Computed values

Cs2Al2P2S (C2/m) (+1% biaxial strain in the (001) plane) was studied in GGA-PBEsol, where its lowest optical-branch frequency at the BZ center (negative for an imaginary mode) equals 51.94 cm⁻¹.
Within r²SCAN, barium iron tantalate (Ba2FeTaO6) (Fm-3m) (same cell size and shape as Ba2AlTaO6) is found to have a maximum local spin moment of 4.064 μ_B.
Within r²SCAN, ordered PbGe0.5Sn0.5 (P3m1) is found to have an E_f of 0.20 eV per atom.
Rb2MnF5Br (I4mm) was studied in GW (G0W0 from HSE06), where its calculated band-gap energy equals 5.39 eV.
Within r²SCAN, Ga3AlSb3As (Pm) is found to have a highest phonon frequency at q = 0 for the cell used in the calculation of 334.3 cm⁻¹ and an enthalpy of mixing ΔH_mix from the Pm end members Ga3AlAs4 and Ga3AlSb4 of 34.71 meV/atom.
Al1 B1 N2 (Cm) (+0.75% (001) biaxial strain) was studied in LDA, where its strain energy per atom equals 1.591 meV/atom and its avg. in-plane stress (+ = tension) equals 3.969 GPa.
Be1 Cd3 Se4 (P-43m) was studied in r²SCAN, where its average volume per atom equals 25.5 A^3/atom.
Cu2 Mg1 Y1 (Fm-3m) (same cell size and shape as MgScCu2) was studied in HSE, where its electronic DOS in a window of about ±0.2 eV centered on the Fermi energy equals 0.615 states/eV per atom and its average electron speed at the Fermi level equals 6.419 10⁵ m/s.
Within r²SCAN, Au5 V1 (P4/mmm) (remark: not the ground state; doubtful) is found to have an electronic DOS in a window of about ±0.2 eV centered on the Fermi energy of 0.617 states/eV per atom.
Ag1 Al2 Na1 S2 Te2 (C2) was studied in GGA-PBEsol, where its E_f equals -0.70 eV per atom.
In1 Pd1 Pt1 Y1 (F-43m) was studied in GGA-PBEsol, where its B0 equals 130 GPa.
As1 Ca2 P1 S6 (R3) was studied in LDA, where its calculated band-gap energy equals 2.14 eV.